Simulation summary

Formula & Symmetry & Case & Method & Remark & Result \\
\hline
CTe2 & Pbcn & - & DD-r²SCANH & - & computed smallest valence-to-conduction band gap at the same k-point 1.931 eV \\
Al$_4$NPAs$_2$ & P$\bar{4}$m2, No. 115 & - & HSE06 hybrid DFT & - & cell volume per atom 18 A^3/atom \\
Al$_3$CuNi$_2$Y$_3$ & P$\bar{6}$2m, No. 189 & - & OFR2 & doubtful: it includes the strain energy of another functional's geometry & E$_f$ -0.6 eV/atom \\
SnNiRhLaSb & P4/nmm, No. 129 & - & HSE06 hybrid DFT & doubtful: it includes the strain energy of another functional's geometry & E$_f$ -0.9 eV/atom \\
CuMnZr$_2$ & Immm, No. 71 & - & optB88-vdW & doubtful: it includes the strain energy of another functional's geometry & total energy with respect to the P4/mmm configuration with 33% unlike-atom pairs 20.64 meV/atom \\
A-type Y$_2$O$_3$ & P$\bar{3}$m1, No. 164 & - & DFT-LDA & - & electron effective mass m* 0.77 m0 \\
Ir$_8$Ru & I4/mmm, No. 139 & - & r2SCAN meta-GGA & - & near-Fermi-level density of states (DOS, window half-width ≈ 0.2 eV) 0.809 states/eV per atom \\
C$_{28}$H$_{26}$Pb$_2$ & P$\bar{1}$, No. 2 & - & HSE06+D3 & - & cell volume per atom 11 A^3/atom \\
Pd2SiS6 & C2/m & - & HSE06+D3(BJ) & - & computed band gap 1.0 eV \\
In3PBi2 & P4/mmm & - & r2SCAN meta-GGA & - & ρ$_{calc}$ 8.380 g/cc; mean nearest-neighbour distance 3.159 Å; lattice parameter along the a axis 3.555 Å; unit-cell parameter c 12.44 Å; average distance from the Bi site to its 13 nearest neighbors 3.514 Å \\
orthorhombic BaSi$_2$ & - & - & r2SCAN meta-GGA & - & maximum first-shell Si–neighbour separation r$_{max}$ 2.414 Å \\
Ni$_2$PtCoW$_2$ & P4mm, No. 99 & - & DFT-LDA & without LO-TO splitting & maximum zone-center phonon frequency (no LO-TO splitting) 253 cm-1 \\
B$_6$As$_5$Sb & Cm, No. 8 & (001) plane strained biaxially by +1% & DFT (PBEsol) & - & electron effective mass m* 0.29 m0 \\
Pb$_5$SSe$_2$Te$_2$ & R$\bar{3}$m, No. 166 & ordered R$\bar{3}$m structure with 43% unlike-atom pairs & MACE-MPA-0 (machine-learned potential) & - & C$_{44}$ 31.35 GPa; ω$_{max}$(Γ) of the simulation cell 215.4 cm-1; total energy with respect to the R$\bar{3}$m configuration with 29% unlike-atom pairs -1.840 meV/atom; Poisson's ratio (Hill) 0.282; speed of sound (longitudinal, polycrystalline) 3.015 km/s; polycrystalline transverse sound velocity 1.662 km/s \\
SrGeH$_6$ & Fm$\bar{3}$m, No. 225 & - & PBEsol+D3(BJ)-ATM & - & lowest ω$_{opt}$(Γ) (< 0 if imaginary) -256.0 cm-1; ε$_∞$ (isotropic average) 3.601; isotropically averaged refractive index n(λ → ∞) 1.898; birefringence Δn (n$_e$ − n$_o$) 0.000 \\
Ni6Al5Ga & Cmmm & - & MACE-MPA-0 (machine-learned potential) & - & bulk elastic modulus 169 GPa \\
Ga$_2$MgSr$_2$As$_4$ & C2/m, No. 12 & shear strain of +1.5% between the [100] and [010] directions & DFT (PBEsol) & - & computed band gap 0.0 eV \\
InGa4Al2N7 & R3m & - & MACE-MPA-0 (machine-learned potential) & - & polycrystalline shear modulus in the Voigt-Reuss-Hill approximation 90.93 GPa; Hill Young's modulus E$_H$ 229.6 GPa; C$_{11}$ 315.5 GPa; C$_{12}$ 98.34 GPa; C$_{13}$ 68.12 GPa; C$_{33}$ 348.9 GPa \\
Ni$_3$PtGe$_4$ & Pm, No. 6 & ε_[010] = +3%, uniaxial & r2SCAN meta-GGA & - & lattice parameter along the a axis 5.345 Å; lattice constant b 3.623 Å; unit-cell parameter c 5.877 Å; ρ$_{calc}$ 9.655 g/cc; mean nearest-neighbour distance 2.369 Å; shortest bond length from Pt to its first coordination sphere 2.434 Å \\
C$_8$H$_{32}$N$_4$O$_{16}$P$_4$ & I$\bar{4}$, No. 82 & under 2 GPa & r²SCAN+D3(BJ) & - & electron effective mass m* 1.11 m0 \\
Ag$_3$Ba$_2$Se$_2$P$_2$ & I4/mmm, No. 139 & - & vdW-DF-cx & - & cell volume per atom 25 A^3/atom \\
RhIrCr$_2$Hf$_4$ & P4/mmm, No. 123 & - & PBEsol+SOC & - & near-Fermi-level density of states (DOS, window half-width ≈ 0.2 eV) 0.761 states/eV per atom; largest atomic spin magnetic moment 1.027 μ_B; largest magnitude of the atomic orbital moment μ$_L$ 0.042 μ_B \\
ZnAg$_2$Pt$_6$ & Fmmm, No. 69 & (001) plane strained biaxially by +2.4% & DFT (PBEsol) & - & cell volume per atom 15 A^3/atom \\
AgAu$_2$Y$_3$Cd$_2$Mg & Ama2, No. 40 & - & r2SCAN meta-GGA & - & computed band gap 0.0 eV \\